formula; symmetry; case; functional; result
trigonal Y4Si12O5; P-3m1, #164; temperature: 300; Boltzmann equation in r2SCAN; "mean phonon Γ/ω (r2SCAN, 300 K) 2.6 %; relative coherence contribution to the lattice thermal conductivity at 300 K (BTE, r2SCAN) 6.79 %"
CuSi2O5; Pnma; temperature: 300; Boltzmann equation in r2SCAN; "mean phonon Γ/ω (r2SCAN, 300 K) 1.5 %; relative coherence contribution to the lattice thermal conductivity at 300 K (BTE, r2SCAN) 7.39 %"
orthorhombic K3NaGa4O8; Pca2_1, #29; temperature: 300; Boltzmann equation in r2SCAN; mean phonon Γ/ω (r2SCAN, 300 K) 5.7 %
Sm2Zr2O7; Fd-3m; temperature: 300; Boltzmann equation in r2SCAN; mean phonon Γ/ω (r2SCAN, 300 K) 9.8 %
hexagonal LiTaW2ON4; P-6c2, #188; temperature: 300; Boltzmann equation in r2SCAN; mean phonon Γ/ω (r2SCAN, 300 K) 1.6 %
Pb3BiNiNb3O13; Cc; temperature: 300; Boltzmann equation in r2SCAN; "mean phonon Γ/ω (r2SCAN, 300 K) 6.1 %; wave-like tunneling fraction of the lattice thermal conductivity at 300 K calculated with r2SCAN 74 %"
monoclinic Cs4Hg3ZnIn2Al2Te12; C2/c, #15; temperature: 300; Boltzmann equation in r2SCAN; "mean phonon Γ/ω (r2SCAN, 300 K) 5.6 %; wave-like tunneling fraction of the lattice thermal conductivity at 300 K calculated with r2SCAN 46 %"
cubic CaRe2O8; P2_13, #198; temperature: 300; Boltzmann equation in r2SCAN; mean phonon Γ/ω (r2SCAN, 300 K) 59.2 %
ZnWN2; P3m1; temperature: 300; Boltzmann equation in r2SCAN; "mean phonon Γ/ω (r2SCAN, 300 K) 1.4 %; relative coherence contribution to the lattice thermal conductivity at 300 K (BTE, r2SCAN) 1.31 %"
orthorhombic Ca2TaNbO4F2; Pma2, #28; temperature: 300; Boltzmann equation in r2SCAN; "mean phonon Γ/ω (r2SCAN, 300 K) 0.9 %; relative coherence contribution to the lattice thermal conductivity at 300 K (BTE, r2SCAN) 5.35 %"
orthorhombic GdAl(BO3)2; Ibam, #72; temperature: 300; Boltzmann equation in r2SCAN; "mean phonon Γ/ω (r2SCAN, 300 K) 1.7 %; relative coherence contribution to the lattice thermal conductivity at 300 K (BTE, r2SCAN) 6.45 %"
orthorhombic BaCoN; Pnma, #62; temperature: 300; Boltzmann equation in r2SCAN; mean phonon Γ/ω (r2SCAN, 300 K) 1.8 %